r²SCAN run on Sc₂InGaO₆ in #164, at 6 GPa (remark: without LO-TO splitting) finished: highest optical phonon frequency at Γ = 695 1/cm
SevenNet-l3i5 (machine-learned potential) run on Heusler TiCo₂Al in #225, +1% axial strain in the [110] direction (remark: without LO-TO splitting) finished: highest optical phonon frequency at Γ = 263 1/cm
HSE06 run on zinc tin phosphide in #115, +1% (001) biaxial strain finished: computed direct gap Eg,dir = 1.339 eV; vs measured: unstrained ZnSnP2 (I-42d): band gap = 1.66 eV (298 K, direct)
HSE06 run on Hf₃TiCN₃ in #221 finished: electronic DOS in a window of about ±0.2 eV centered on the Fermi energy = 0.266 states/eV per atom